r²SCAN gives W3BC (Cmcm) a density of states at the Fermi energy of 0.37 per eV per atom.
r²SCAN gives ruthenium rhodium zinc antimonide (RuRhZnSb) (F-43m, No. 216) a density of states at the Fermi energy of 0.44 per eV per atom.
r²SCAN gives the Sr-Ir-Ag compound Sr5IrAg (C2/c, No. 15) a density of states at the Fermi energy of 0.56 per eV per atom.
r²SCAN predicts that the La-Cu-In-Sn compound LaCu2InSn (P4/nmm, No. 129) has a density of states at the Fermi energy of 0.40 per eV per atom.
r²SCAN predicts that the Mg-Rh-In compound Mg2RhIn2 (Ibam, No. 72) has a density of states at the Fermi energy of 0.48 per eV per atom.
r²SCAN predicts that titanium nickel tin antimonide (Ti2Ni2SnSb) (I-42d, No. 122) has a density of states at the Fermi energy of 0.59 per eV per atom.
r²SCAN predicts that the Hf-Ti-Al compound HfTiAl2 (P4/mmm, No. 123) has a density of states at the Fermi energy of 0.75 per eV per atom.
r²SCAN predicts that the Sc-Ti-Co-Al compound ScTiCo4Al2 (P4/mmm, No. 123) has a density of states at the Fermi energy of 0.24 per eV per atom.
r²SCAN predicts that the Hf-Zr-Bi compound HfZrBi (Pnma, No. 62) has a density of states at the Fermi energy of 0.57 per eV per atom.
r²SCAN predicts that the Sr-Ca-Mg compound SrCaMg4 (F-43m, No. 216) has a density of states at the Fermi energy of 0.71 per eV per atom.
r²SCAN+rVV10 gives Cu2ZnGeTe4 (I-42m, No. 121) a density of states at the Fermi energy of 0.036 per eV per atom.
r²SCAN predicts that Sr2HfZrAs4 (P2/m) has a density of states at the Fermi energy of 0.10 per eV per atom.